[r²SCAN+rVV10] C12H14N2NiO4 [#15]: distance to the next valence band of its spin = 0.02 eV
[r²SCAN] RbSr2OsO5 [Immm]: distance to the next valence band of its spin = 0.03 eV